rhombohedral Na$_{8}$PbO$_{6}$ (sodium lead oxide) (space group No. 148) was studied in r²SCAN, where its Pb-site V$_{zz}$ equals 1.31 ×10²¹ V/m², its asymmetry parameter η of the Pb EFG tensor equals 0.00, its O-site V$_{zz}$ equals 7.94 ×10²¹ V/m², its asymmetry parameter η of the O EFG tensor equals 0.11, its O quadrupolar coupling magnitude equals 4.91 MHz and its highest-frequency O NQR line equals 1.47 MHz. Within r2SCAN+rVV10, RbTlS4 (space group P1) is found to have a Rb-site V$_{zz}$ of 1.52 ×10²¹ V/m², an asymmetry parameter η of the Rb EFG tensor of 0.63, a Rb quadrupolar coupling magnitude of 4.92 MHz, a highest-frequency Rb NQR line of 2.62 MHz, a Tl-site V$_{zz}$ of 22.4 ×10²¹ V/m² and an asymmetry parameter η of the Tl EFG tensor of 0.65. monoclinic Ba$_{3}$Zn$_{2}$Si$_{4}$ (barium zinc silicide) (space group No. 12) was studied in r²SCAN, where its Zn-site V$_{zz}$ equals 8.84 ×10²¹ V/m², its asymmetry parameter η of the Zn EFG tensor equals 0.23, its Zn quadrupolar coupling magnitude equals 26.1 MHz and its highest-frequency Zn NQR line equals 7.75 MHz. tetragonal intermetallic Sc$_{2}$TaAl$_{9}$ (space group No. 123) was studied in r²SCAN, where its Sc-site V$_{zz}$ equals 0.74 ×10²¹ V/m², its asymmetry parameter η of the Sc EFG tensor equals 0.00, its Sc quadrupolar coupling magnitude equals 3.94 MHz, its highest-frequency Sc NQR line equals 0.845 MHz, its Ta-site V$_{zz}$ equals -7.76 ×10²¹ V/m² and its asymmetry parameter η of the Ta EFG tensor equals 0.00.